Q: What does detailed balance with unit sticking on rev-vdW-DF2 give for CpH adsorbed on Mo/N-terminated β-Mo2N(001) (remark: this method missed its lab check on binding energies)?
A: The log10 of the desorption rate constant in s⁻¹ (200 °C) is -10.3, the log10 of the desorption rate constant in s⁻¹ (300 °C) is -5.3 and the log10 of the desorption rate constant in s⁻¹ (400 °C) is -1.7.

Task: estimate the DFT-HSE06 result for tetragonal (P42/nmc) ZrO₂ doped with 37.5 at.% Ti (cation basis) (zero external stress, random alloy modelled by one Zr₂₀Ti₁₂O₆₄ SQS) (remark: not checked against measurements; the tetragonal cell is distorted, and is tetragonal only on average).
Answer: calculated band gap (counting any defect levels) 4.65 eV

Q: What does r²SCAN+rVV10 give for AlN with 33.3% cation-site In doping in the layered-hexagonal (h-BN-type) phase, layers held planar (in-plane lattice fixed to that of wurtzite (0001) at -2% biaxial strain, one Al₃₂In₁₆N₄₈ special quasirandom structure)?
A: The volume per cation site is 23.30 Å³, the c/a ratio is 1.679 and the mean in-plane stress (positive if tensile) is -26.8 GPa.

Q: What does HSE06 on r²SCAN geometries give for a Zn atom (bonded to 5 O; 3.41 Å from the defect) at interstitial H (charge -1; as H on metal; nearest metals Ga at 1.7 Å, Ga at 1.7 Å, Ga at 2.8 Å, Ga at 3.1 Å and Zn at 3.3 Å) in amorphous mixed oxide of indium, gallium and zinc in the atomic proportions 2:1:1 (remark: such values missed their lab check; a learned potential made the glass; usually not the lowest form at this charge)?
A: The quadrupole coupling C_Q of ⁶⁷Zn is -41.8 MHz.

Q: What does r²SCAN+rVV10 give for a surface O atom (bonded to H and 2 Al; donating an H bond to O; 2.5 Å below the adsorbate-free surface's top heavy atom) beside intact adsorbed thiophene on a-Al₂O₃ with OH coverage of 7.2 nm⁻² (0.90 nm⁻² coverage) (remark: one small patch, and a learned potential made the glass; the surface is metastable, as it has a lower form; a bond of the surface opens)?
A: The bond length O-H is 1.04 Å, the shortest bond length O-Al is 1.78 Å, the longest bond length O-Al is 1.79 Å and the hydrogen-bond length from H to its acceptor (donated to O) is 1.52 Å.

Q: What does DFT-PBEsol give for perovskite CaTiO3 with 4 La for Ca and 4 Ga for Ti in 8 formula units (one quasi-random cell, stress-free, space group P1, pseudocubic axes a ≤ b ≤ c) (remark: not checked against measurements; the perovskite cell's tilts and polarity may come from its cation order; includes local shifts around the defects)?
A: The mean polar displacement of Ti along a is 0.017 Å, the mean polar displacement of Ti along b is 0.020 Å and the mean polar displacement of Ti along c is 0.024 Å.

Task: estimate the DD-PBE0 on HSE06 geometries result for As on Si's site next to Zn on Si's site in diamond cubic Si (Fd-3m) (charge 0, spin 1/2, about Cs symmetry, nucleus: Si with 4 Si at 2.35 to 2.36 Å, 3.81 Å from the atom with the most spin, mean of 2 alike, the higher in isotropic coupling's size of 2 such) (remark: the isotropic part lacks core polarization).
Answer: isotropic ²⁹Si hyperfine coupling a -5.48 MHz and axial ²⁹Si hyperfine coupling b (A∥ = a + 2b) -2.65 MHz

Q: What does DFT-r2SCAN give for wurtzite GaN with Y on 8.33% of the cation sites ((0001) film at -2% biaxial strain, one quasi-random Ga44Y4N48 cell, single domain) (remark: not checked against measurements)?
A: The elastic constant C11 is 345 GPa, the elastic constant C12 is 156 GPa, the elastic constant C13 is 117 GPa, the elastic constant C33 is 366 GPa and the elastic constant C44 is 80 GPa.